Computed values

With rev-vdW-DF2, we obtain for Al-for-Si substitution at the commensurate interface of tetragonal MoSi2(110) with two-layer graphene (one solute atom per 0.71 nm², matched at 4:13 surface cells, rotated by 13.9°, graphene strained by 2.1% and 1.8%) (remark: not checked against measurements; an idealized interface, with no sites tried inside the graphene) a ΔE_seg for the lowest-energy segregation site, bulk MoSi2 substitutional reference (negative = attractive) of -0.27 eV.